First-principles data

formula, space group, system, method, remark, surface energy per unit area [J m-2]
MgSc2Zn, P4/mmm, "(110) surface, 9.4 Å film", HISS, doubtful: it includes the strain energy of another functional's geometry, 1.3
NaTaN₂(110), I4̄2d, 15.0 Å thin film, LDA, doubtful: it includes the strain energy of another functional's geometry, 2.1
LaYPt₂(010), Amm2, 11.5 Å thin film, HSE06, doubtful: it includes the strain energy of another functional's geometry, 1.2
Sr₄YTe₅(110), I4/m, 21.7 Å thin film, PET-OMAD-S (machine-learned potential), -, 0.5
RuZnO₄(001), P2/c, 10.0 Å thin film, PBEsol, -, 1.1
La2AuGe, Fm-3m, "(110) surface, 7.9 Å film", optPBE-vdW, doubtful: it includes the strain energy of another functional's geometry, 0.8
SrLaAsS, R3m, "(11-20) surface, 6.5 Å film", N12-SX, doubtful: it includes the strain energy of another functional's geometry, 1.1
Zr₃NbPd₂(110), P4/mmm, 9.5 Å thin film, PET-OMat-S (machine-learned potential), -, 1.5
YAgS₂(112̄0), P3m1, 6.0 Å thin film, PBEsol, -, 0.7
Cs₂OsO₂F₄(010), C2/m, 9.5 Å thin film, HSE06, -, 0.3
Sc₃Ru₂Ir(110), P4/mmm, 9.0 Å thin film, PBEsol, -, 2.1
La₃CrAl₃Ge₂(101̄0), P6̄2m, 18.6 Å thin film, SevenNet-l3i5 (machine-learned potential), -, 0.8
La₂PdGe₂(010), C2/m, 8.8 Å thin film, PBEsol, -, 1.3
W₅Mo₄(110), I4/mmm, 13.3 Å thin film, EAM (force field), -, 2.2
Ni₂CuAl₃(110), P4/mmm, 4.1 Å thin film, LDA, doubtful: it includes the strain energy of another functional's geometry, 1.8
NbNiSn(110), F4̄3m, 6.3 Å thin film, r2SCAN+rVV10, -, 1.8
GaAlP₂(100), C2/m, 6.4 Å thin film, r2SCAN+D4, -, 0.9
LaYAgAl, F-43m, "(110) surface, 10.4 Å film", r2SCAN+rVV10, doubtful: it includes the strain energy of another functional's geometry, 1.1
CaMgGe(001), Pnma, 12.4 Å thin film, r2SCAN+rVV10, -, 1.0
Sn2Ge3Se2Te3, R3m, "(11-20) surface, 6.3 Å film", rMS-RPBEl, doubtful: it includes the strain energy of another functional's geometry, 0.2
BaPdGe(110), P2₁3, 14.3 Å thin film, r2SCAN, -, 0.8
PtNiAgAl3, P3m1, "(11-20) surface, 8.6 Å film", LDA, doubtful: it includes the strain energy of another functional's geometry, 1.5
Ca₂GeS₄(001), Fddd, 3.8 Å thin film, HSE06, -, 0.4
orthorhombic GdVO₃(100), -, 5.6 Å thin film, PBEsol, not the ground state, 1.4
cubic Rb₃Bi(110), Fm3̄m, 15.8 Å thin film, PBEsol+D3(BJ), doubtful: it includes the strain energy of another functional's geometry, 0.4
Li₂SnO₃(100), Cmc2₁, 10.1 Å thin film, optB88-vdW, doubtful: it includes the strain energy of another functional's geometry, 0.8
V₉Ir(010), C2/m, 4.2 Å thin film, SevenNet-0 (machine-learned potential), -, 2.9
MgLa₂VO₆(112̄0), R3̄, 5.5 Å thin film, HSE06, -, 0.9
MgSc2Ir, Fm-3m, "(110) surface, 4.7 Å film", MACE-MPA-0 (machine-learned potential), -, 1.0
NiAl₂(100), I4/mmm, 10.0 Å thin film, mBEEF, doubtful: it includes the strain energy of another functional's geometry, 1.7
FeCo₄Ni₈(100), C2/m, 7.8 Å thin film, EAM (force field), -, 2.2
BaLaAu₄(112̄0), P6/mmm, 4.8 Å thin film, SOGGA, doubtful: it includes the strain energy of another functional's geometry, 1.0